Simulation summary

Formula & Space group & Theory & ΔH$_f$ [eV per atom] \\
\hline
yttrium chromium silicide (Y$_{20}$CrSi$_{11}$) & Amm2, no. 38 & r2SCAN & -0.68 \\
MgFe$_2$Sb$_2$O$_9$ & Pnma, no. 62 & r2SCAN+U & -1.60 \\
mercury sulfide (HgS$_2$) & Pbca, no. 61 & HSE06 & -0.06 \\
VMo3B4 & Amm2 & r2SCAN & -0.62 \\
Pa$_2$CCl$_2$ & R$\bar{3}$m, no. 166 & r2SCAN+D4 & -1.47 \\
scandium aluminum nitride (ScAlN$_2$) & Pmc2$_1$, no. 26 & r2SCAN+rVV10 & -1.76 \\
Hf$_2$NbTl intermetallic & Cmcm, no. 63 & r2SCAN & -0.01 \\
Lu$_8$Bi$_7$TeO$_{32}$ & C2, no. 5 & r2SCANh & -2.17 \\